Computed values

Calculations on monoclinic BiGaIn2S6 (P21/m, #11) with r²SCAN+rVV10 yield an electron effective mass along the b axis of 0.33 m₀, an electron effective mass at 3° from the a axis of 0.56 m₀ and an electron effective mass at 3° from c* of 0.86 m₀.